Computed values

compound; system; theory; remark; quadrupole coupling C_Q of ⁷¹Ga [MHz]; field-gradient asymmetry η
amorphous InGaZnO4 of low density (4.75 g/cm³); Ga atom (bonded to 4 O at 1.81 to 1.90 Å) (the lower in coupling of 2 such), defect-free, quenched sample 8; DFT-r2SCAN; "such values missed their lab check; a learned potential made the glass"; 12.9; 0.74